compound	symmetry	functional	remark	result
Cs3BS3	No. 14	r2SCAN+rVV10	-	hole effective mass mh* at 23° from [100] 3.5 m_e; hole mass mh at 7 degrees from [101] 8.4 m_e; hole mass along the b-axis 10 m_e
MgTiPt2Sb2	No. 122	r²SCAN	-	enthalpy of formation -0.9 eV atom⁻¹
ZnIn2F4	No. 11	r2SCAN+rVV10 shifted to the HSE06 gap	-	static refractive index n(0) 2.36; electronic part of the relative permittivity (εel) 5.57; refractive index at a wavelength of 589 nm 2.75; double refraction at long wavelengths 0.572; optical anisotropy Δn (589 nm) 0.929; threshold energy for direct absorption of 1 per micrometer 1.50 eV
CuCrP2S6	No. 14	r2SCAN+rVV10	-	electron effective mass along b 4.1 m_e; me* (3° from [100]) 8.2 m_e
Sr3GaO	Pm-3m	r2SCAN+rVV10	-	cell volume per atom 27 Å^3/atom
BaTe3O8	No. 15	r2SCAN shifted to the HSE06 gap	-	threshold energy for direct absorption of 1 per micrometer 4.31 eV; calculated onset energy in excess of the band gap Eg 0.24 eV; threshold energy for direct absorption of 10 per micrometer 4.57 eV; optical absorption coefficient for vertical transitions at a wavelength of 589 nm 0.00 per μm; photovoltaic efficiency limit of a 0.5 μm film from direct optical transitions 0.0 %
KPuO4	No. 15	r2SCAN shifted to the HSE06 gap	-	principal index of refraction at λ = 589 nm with vibration direction 48° from c 2.02; n(589 nm) at 32° from the a axis 2.25; refractive index at 589 nm for light polarized along b 2.25
C19H14FNO2	No. 2	r2SCAN+rVV10 shifted to the HSE06 gap	-	n(589 nm) at 49° from the b axis 1.71; refractive index at 589 nm in another direction 49° from the b axis 1.85; n(589 nm) at 28° from the a axis 2.21
Na2CeInTe4	No. 10	r2SCAN+rVV10	-	Ce-projected spin moment magnitude from a calculation with spin-orbit coupling 0.84 Bohr magnetons
K3SbSe3	No. 198	HSE	-	calculated direct band gap 3.15 eV; calculated band gap including spin-orbit coupling 3.00 eV; calculated smallest direct gap including spin–orbit coupling (SOC) 3.02 eV
Co3SnN	Fd-3m	r²SCAN	-	N(EF) 0.38 per eV per atom
Cs2Zn3SiAs4	No. 21	r2SCAN+rVV10	-	shortest Si–As bond length 2.41 angstrom; shortest Zn–As bond length 2.52 angstrom; shortest Cs–As bond length 3.63 angstrom
Ti3VRu2	No. 123	r²SCAN	-	largest spin magnetic moment in an atom-centered sphere 2.02 Bohr magnetons
Sc2MgPd	No. 123	r²SCAN	-	mean Sc Bader volume 13.9 Å3; mean Mg Bader volume 22.2 Å3; mean Pd Bader volume 31.9 Å3
TaVRu	No. 107	r²SCAN	-	shortest V–Ru bond length 2.65 angstrom; shortest Ta–V bond length 2.70 angstrom
K3CrPu3S8	No. 166	r2SCAN+rVV10	-	centroid of the occupied Pu 5f PDOS (EF = 0) -1.30 eV; per-atom electron population of the occupied S(3p) states 4.7; centroid of the occupied S 3p PDOS (EF = 0) -2.98 eV
TlSrLaCuO5	No. 99	r2SCAN+U	-	largest spin magnetic moment in an atom-centered sphere 0.59 Bohr magnetons
CsZnMnF6	No. 74	HSE	-	calculated band gap Eg 3.6 eV
Y3IrPdAgIn3	No. 174	r²SCAN	-	width of the hyperbolic region 0.00 eV; mean interband ε″ (800–2500 nm) 29
LiCr2TiSe6	No. 164	r2SCAN+rVV10	-	enthalpy of formation -1.0 eV atom⁻¹
Sr2Ir3PtGa4	P-4m2	r²SCAN	-	shear modulus μ 40.9 GPa; E-modulus 110 GPa; Poisson coefficient 0.35; mass density 10.7 g cm⁻³; bulk modulus under hydrostatic loading 122 GPa; AU 0.15
C6H4N6	No. 14	HSE	-	calculated band gap Eg 3.9 eV
Ag2Zn5	R-3m	r²SCAN	-	ħω_p (intraband, unscreened) 8.48 eV; minimum principal-axis bare plasma energy ħω_p,min 8.22 eV; lowest plasmon energy 10.75 eV; localised surface plasmon Q factor (−ε1/ε2) for 633 nm light 0.86; solar absorptance of an opaque sample 22 %; luminous transmittance T_lum for a 10 nm thin film 16 %
Fe4OF6	No. 15	r2SCAN+U	-	ΘCW -155 K
TbCl2F	No. 15	GW (G0W0 from r2SCAN)	4f levels left out	calculated direct band gap 8.10 eV; quasiparticle weight at the valence band maximum 0.80; Z factor at the conduction band edge 0.84
MgMoFe4	F-43m	r²SCAN	-	N(EF) 0.56 per eV per atom
UReB4	No. 65	r²SCAN	-	unscreened plasma frequency 1.72 eV; root mean square (RMS) electron velocity on the Fermi surface 1.88 ×10⁵ m/s; ρλ 33.8 ×10⁻¹⁶ Ω m²; minimum unscreened plasma frequency 1.61 eV; maximum plasma frequency 1.80 eV; ρλ along the most favorable axis 30.5 ×10⁻¹⁶ Ω m²
PtZn2Ga	No. 12	r²SCAN	-	ratio of absorption cross-section to particle volume for a small sphere suspended in water at wavelengths of 400 to 700 nm 13 μm²/μm³; ratio of absorption cross-section to particle volume for a small sphere suspended in water at wavelengths of 700 to 1350 nm 6.4 μm²/μm³
Rb3Ho(PO4)2	No. 164	HSE	4f levels left out	calculated band gap Eg 6.5 eV
BaYPd8B2	P6/mmm	r²SCAN	-	per-atom electron population of the occupied Ba(5p) states 5.9; centroid of the occupied Ba 5p PDOS (EF = 0) -13.05 eV; per-atom electron population of the occupied Y(4d) states 1.7; centroid of the occupied Y 4d PDOS (EF = 0) -3.51 eV; per-atom electron population of the occupied Pd(4d) states 9.3; centroid of the occupied Pd 4d PDOS (EF = 0) -3.25 eV
FePd8Al2	No. 71	r²SCAN	-	net spin moment 0.0 μB/atom
AgAu4Zn10	R-3m	r²SCAN	-	enthalpy of formation -0.1 eV atom⁻¹